- V on Nb's site in amorphous Ni60Nb40, mean over sites: r2SCAN (remark: a learned potential made the glass) V Bader charge 0.81 e, atoms-in-molecules (AIM) volume of V 11.9 Å³, V magnetic moment 1.60 μB, nearest-neighbour distance from V 2.56 Å
- [Rh(C3H4N2)(OH)(H2O)4]²⁺(aq), octahedral, singlet, ligand bound by 1 ring N, protonated at ring N; ligand, in any protonation state: imidazole: ωB97M-V/SMD//B3LYP-D4 with no outer waters IAO charge on Rh 1.34 e, intrinsic atomic orbital charge on the imidazole ligand 0.36 e, ⟨q_IAO⟩ of the H₂O ligands 0.20 e, net charge of the coordinated OH group in the intrinsic atomic orbital basis -0.52 e, q_IAO(most positive H) 0.449 e
- O vacancy with 2 added H atoms near the monoclinic HfO2(001)/amorphous SiO2 interface, 5.9 Å from interface 1, on the monoclinic HfO2 side: HISS (remark: one site in one model; an unsure charge correction; its depth differs with its charge; the same calculation in HSE06 missed its lab check) ε(-2/-4) − E_VBM (monoclinic HfO2) 6.35 eV
- cubic ZnTe, Ga-for-Zn substitution (Ga_{Zn}), q = +1, defect density 1×10²⁰ cm⁻³, RTA at 300 K, without phonon-carrier scattering: PBEsol (partly with r2SCAN force constants) + T-matrix and Boltzmann transport (remark: the same calculation in r2SCAN missed its lab check on dopants that give free carriers; the defect's scattering is probably a little low) cut-off frequency below which phonon modes account for 50% of the lattice heat conduction 0.90 THz, phonon mean-free-path threshold below which 50% of heat conduction occurs 560 nm
- H-transfer step from adsorbed CH3NC(CH3)NCH to the Co(0001) surface, CH3NC(CH3)NCH* → CH3NC(CH3)NC* + H*: harmonic transition-state theory on r2SCAN+rVV10//rev-vdW-DF2 (remark: the same calculation in rev-vdW-DF2 missed its lab check on barriers) log10 of the forward rate constant in s⁻¹ at 200 °C -0.3, log10 of the forward rate constant in s⁻¹ at 300 °C 1.9, log10 of the forward rate constant in s⁻¹ at 400 °C 3.4, log₁₀(k_−1/s⁻¹), reverse step, per site with θ = 1 for each reacting adsorbate, T = 300 °C 0.1
- Al3Sc (Pm-3m), Br hopping between interstitial positions, ground state Br on an Al site with the Al atom pushed out, 1 bar each of HBr and H2, dilute limit, no compound formation: PBEsol + harmonic transition-state theory on rescaled r2SCAN geometries and vibrations (remark: not checked against measurements; the small cell strains the saddle, raising its energy) log₁₀[Φ/(atoms m⁻¹ s⁻¹)] at 100 °C -60.9, log₁₀[Φ/(atoms m⁻¹ s⁻¹)] at 400 °C -26.2, log₁₀[Φ/(atoms m⁻¹ s⁻¹)] at 800 °C -10.0
- clean Ir(111), band of the Mo-O stretch of O bonded to Mo (one mode per cell) at the reacting site after the step MoO2Cl* → MoO2* + Cl* (earlier: MoO2Cl2 dissociates at its bond to Cl), 1.0 nm² supercell: r2SCAN+rVV10 (remark: not checked against measurements; the product may have lower forms) IR intensity per cell with the field normal to the surface 88 km/mol
- the reaction AlI3* → AlI2* + I* on Al-terminated Al3Ta(110) precovered with 8.6 Cl per nm², 1.4 nm² cell: RPBE//rev-vdW-DF2 (remark: the layer has a lower arrangement that the search missed; the surface itself rearranges; counts from the reactant's rearranged layer; may include a further rebuilding of the surface; it binds differently on the clean surface) change in apparent activation energy relative to the clean surface, both measured from the gas phase 2.89 eV